Task: estimate the TASK result for O vacancy with added H near the amorphous SiO2/amorphous InGaZnO4 interface (model 2) (distance from interface 2 into the amorphous SiO2: 1.8 Å) (remark: one site in one model; the passivant doesn't stay bonded at the defect; includes a wider rearrangement of the stack; its depth differs with its charge; the same calculation in HSE06 missed its lab check).
Answer: Fermi level above the amorphous InGaZnO4 VBM at which charge states +3 and +1 have equal formation energy 0.90 eV

Q: What does TASK give for missing O atom with N added, near the boundary of amorphous Al2O3 on amorphous InGaZnO4 (distance from interface 2 into the amorphous InGaZnO4: 0.7 Å) (remark: one site in one model; one charge is only metastable; the glass itself may hold the carrier; includes a wider rearrangement of the stack; an unsure charge correction; the same calculation in HSE06 missed its lab check)?
A: The Fermi level above the amorphous InGaZnO4 VBM at which charge states +2 and +1 have equal formation energy is -0.70 eV.